Computed values

r2SCAN run on Zr2ZnAl3 (R-3m, no. 166) finished: Zn–Al nearest-neighbor distance = 2.62 Å, Zr–Al nearest-neighbor distance = 3.07 Å
r2SCAN+rVV10 run on C17H17NO5 (P-1, no. 2) finished: C–H nearest-neighbor distance = 1.08 Å, C–O nearest-neighbor distance = 1.21 Å, C–N nearest-neighbor distance = 1.34 Å, shortest C–C distance = 1.36 Å
r2SCAN run on La20Cu9O40 (P-1, no. 2) finished: Cu–O nearest-neighbor distance = 1.82 Å, La–O nearest-neighbor distance = 2.31 Å
r2SCAN run on HfSn(BO3)2 (R-3, no. 148) finished: B–O nearest-neighbor distance = 1.37 Å, Hf–O nearest-neighbor distance = 2.08 Å, Sn–O nearest-neighbor distance = 2.55 Å
r2SCAN run on VGaAl2 (I4/mmm, no. 139) finished: shortest Al–Al distance = 2.63 Å, V–Ga nearest-neighbor distance = 2.63 Å
r2SCAN+rVV10 run on KNaPo5 (Cm) finished: shortest Po–Po distance = 3.06 Å, Na–Po nearest-neighbor distance = 3.46 Å, K–Po nearest-neighbor distance = 3.58 Å
r2SCAN+rVV10 run on Rb4La3YS8 (R-3m, no. 166) finished: Y–S nearest-neighbor distance = 2.80 Å, La–S nearest-neighbor distance = 2.89 Å, Rb–S nearest-neighbor distance = 3.33 Å
r2SCAN run on ScMgPdZn (F-43m, no. 216) finished: Mg–Pd nearest-neighbor distance = 2.82 Å, Sc–Pd nearest-neighbor distance = 2.82 Å, Sc–Zn nearest-neighbor distance = 2.82 Å
r2SCAN run on Ba6Lu2W3O18 (R-3m, no. 166) finished: W–O nearest-neighbor distance = 1.84 Å, Lu–O nearest-neighbor distance = 2.14 Å, Ba–O nearest-neighbor distance = 2.73 Å
r2SCAN+rVV10 run on ordered TlI0.8Cl0.2 (I4, no. 79) finished: Tl–Cl nearest-neighbor distance = 3.11 Å, Tl–I nearest-neighbor distance = 3.42 Å
r2SCAN run on Zr4InGeC2 (P-6m2, no. 187) finished: Zr–C nearest-neighbor distance = 2.30 Å, Zr–Ge nearest-neighbor distance = 2.90 Å, Zr–In nearest-neighbor distance = 3.17 Å
r2SCAN run on TaNb2Pd8 (C2/m) finished: Nb–Pd nearest-neighbor distance = 2.68 Å, shortest Pd–Pd distance = 2.76 Å, Ta–Pd nearest-neighbor distance = 2.76 Å
r2SCAN run on RbAgRe2O8 (C2/m, no. 12) finished: Re–O nearest-neighbor distance = 1.73 Å, Ag–O nearest-neighbor distance = 2.42 Å, Rb–O nearest-neighbor distance = 2.83 Å
r2SCAN run on Li2ZnSnF6 (R3, no. 146) finished: Li–F nearest-neighbor distance = 1.89 Å, Zn–F nearest-neighbor distance = 2.05 Å, Sn–F nearest-neighbor distance = 2.38 Å
r2SCAN+rVV10 run on Cs2NaAcI6 (Fm-3m) finished: Na–I nearest-neighbor distance = 3.06 Å, Ac–I nearest-neighbor distance = 3.21 Å, Cs–I nearest-neighbor distance = 4.43 Å
r2SCAN run on Nb2Rh5Al (Pbam) finished: Rh–Al nearest-neighbor distance = 2.55 Å, Nb–Rh nearest-neighbor distance = 2.66 Å
r2SCAN+rVV10 run on Ba2PdSi (R3m) finished: Pd–Si nearest-neighbor distance = 2.54 Å, Ba–Pd nearest-neighbor distance = 3.31 Å, Ba–Si nearest-neighbor distance = 3.31 Å
r2SCAN run on La3Ag4Ga2 (C2/m) finished: Ag–Ga nearest-neighbor distance = 2.67 Å, La–Ag nearest-neighbor distance = 3.25 Å
r2SCAN+rVV10 run on Cs3LaBr6 (C2/c, no. 15) finished: La–Br nearest-neighbor distance = 2.90 Å, Cs–Br nearest-neighbor distance = 3.51 Å
r2SCAN run on FeCoPd3 (P21/m) finished: Co–Pd nearest-neighbor distance = 2.56 Å, Fe–Co nearest-neighbor distance = 2.64 Å, Fe–Pd nearest-neighbor distance = 2.65 Å
r2SCAN run on LaRh (P6_3/mmc, no. 194) finished: La–Rh nearest-neighbor distance = 2.94 Å
r2SCAN run on Co7NiSi16 (Fm-3m, no. 225) finished: Co–Si nearest-neighbor distance = 2.30 Å, Ni–Si nearest-neighbor distance = 2.33 Å
r2SCAN+rVV10 run on C14H18O3 (P21) finished: C–H nearest-neighbor distance = 1.08 Å, C–O nearest-neighbor distance = 1.22 Å, shortest C–C distance = 1.38 Å
r2SCAN run on YCrOTe2 (C2/m, no. 12) finished: Cr–O nearest-neighbor distance = 2.07 Å, Y–O nearest-neighbor distance = 2.26 Å, Cr–Te nearest-neighbor distance = 2.68 Å
r2SCAN run on Fe5Ni4 (I4/mmm, no. 139) finished: shortest Fe–Fe distance = 2.44 Å, Fe–Ni nearest-neighbor distance = 2.49 Å
r2SCAN run on PbRu(PO4)2 (C2/m, no. 12) finished: P–O nearest-neighbor distance = 1.51 Å, Ru–O nearest-neighbor distance = 1.94 Å, Pb–O nearest-neighbor distance = 2.60 Å
r2SCAN+rVV10 run on RbTlCaBr4 (I4mm) finished: Ca–Br nearest-neighbor distance = 2.78 Å, Tl–Br nearest-neighbor distance = 3.13 Å, Rb–Br nearest-neighbor distance = 3.27 Å
r2SCAN+U+rVV10 run on TlCd2MnBr8 (P-1, no. 2) finished: Mn–Br nearest-neighbor distance = 2.51 Å, Cd–Br nearest-neighbor distance = 2.53 Å, Tl–Br nearest-neighbor distance = 3.30 Å
r2SCAN run on Fe2NiZn (P4mm, no. 99) finished: Fe–Ni nearest-neighbor distance = 2.49 Å, Ni–Zn nearest-neighbor distance = 2.51 Å, shortest Fe–Fe distance = 2.55 Å
r2SCAN+rVV10 run on Rb2HfTeS2 (Cmcm) finished: Hf–S nearest-neighbor distance = 2.50 Å, Hf–Te nearest-neighbor distance = 2.70 Å, Rb–S nearest-neighbor distance = 3.36 Å
r2SCAN run on BaAu3In4 (P4/mmm, no. 123) finished: shortest Au–Au distance = 2.79 Å, Au–In nearest-neighbor distance = 2.84 Å, Ba–Au nearest-neighbor distance = 3.58 Å
r2SCAN run on Ca3Ag4Zn2 (C2/m) finished: Ag–Zn nearest-neighbor distance = 2.60 Å, Ca–Ag nearest-neighbor distance = 3.12 Å